First-principles data

## Hf4Zr2VSb2 in Amm2
PBEsol+DMFT results
long-time d-shell moment in the paramagnet (maximum over sites): 0.240 μ_B
largest instantaneous d-shell moment m_inst: 1.891 μ_B
m*/m_band: 1.059

## lanthanum cobalt oxyphosphide in #129, (100) facet, film 9.7 angstroms in thickness
MS0 results
magnetic moment per atom: 0.02 Bohr magnetons per atom

## VCo8 in I4/mmm, neutral H interstitial, 27-atom cell
PBEsol results
remark: doubtful
electronic DOS in a window of about ±0.4 eV centered on the Fermi energy: 1.181 states/eV per atom
spin polarisation of the electronic states near the Fermi level: -45.83 %
total magnetization of the cell: 28.61 μ_B
largest atomic spin magnetic moment: 1.404 μ_B

## FeIr2Rh in #139, (100) facet, film 3.8 angstroms in thickness
r2SCAN results
magnetic moment per atom: 1.03 Bohr magnetons per atom

## RhSbO4 in #14
SevenNet-l3i5 (machine-learned potential) results
bulk modulus K: 205 GPa

## NbRhPt3 in Cmcm, (001) surface, 5.8 Å film
r2SCAN results
electron work function: 4.91 eV

## TaNbCl6Br2 in C2
MACE-MPA-0+D3(BJ) (machine-learned potential) results
arithmetic mean of the Voigt and Reuss shear moduli: 8.57 GPa
isotropic Young's modulus in the Voigt–Reuss–Hill (VRH) scheme: 21.26 GPa
Γ-point frequency of the computational cell's topmost phonon branch: 365.1 cm^-1
mixing energy relative to NbCl3Br and TaCl3Br in the C2/m structure: -3.491 meV per atom
Poisson's ratio (Voigt–Reuss–Hill average): 0.240

## TaNbV2N4 in #187, fluorine at the nitrogen position (next to 3 Ta and 3 V), 1 of 16 replaced
OFR2 results
remark: doubtful: it includes the strain energy of another functional's geometry
ΔE_sub: 1.50 eV

## RhCoAl2 in #225, gallium at the cobalt position, 1 of 8 replaced
MACE-MPA-0 (machine-learned potential) results
ΔE_sub: 1.68 eV

## BaCaMgZn in #216, neutral calcium antisite on the magnesium site, supercell size: 32 atoms
PBEsol results
electronic DOS in a window of about ±0.4 eV centered on the Fermi energy: 0.863 states/eV per atom

## Rh2Sn in #62, (001) facet, film 4.0 angstroms in thickness
MACE-MPA-0 (machine-learned potential) results
specific surface energy: 1.44 J/m^2

## ilmenite-type ZnTiO3 in R-3, Na substituting for Ti, 1 in 8
PBE0 results
calculated largest gap near EF: 2.538 eV
calculated HOMO-LUMO energy gap ΔEHL: 2.238 eV
total magnetization of the cell: 3 μ_B
largest atomic spin magnetic moment: 0.573 μ_B
experiment: undoped ZnTiO3 (R-3): band gap = 3.06 eV

## Li3MgW2Pd18 in I4mm
TASK results
calculated Eg: 0.00 eV

## Sr2H2BrI in #99, chlorine at the bromine position, 1 of 4 replaced
HSE06 results
calculated largest gap near EF: 4.547 eV
calculated HOMO-LUMO energy gap ΔEHL: 4.547 eV

## K2HgTe2 in #72
HSE06 results
calculated largest gap near EF: 1.922 eV
calculated HOMO-LUMO energy gap ΔEHL: 1.922 eV

## Mg2La3In4 in #12, (010) facet, film 7.4 angstroms in thickness
r2SCAN results
specific surface energy: 0.99 J/m^2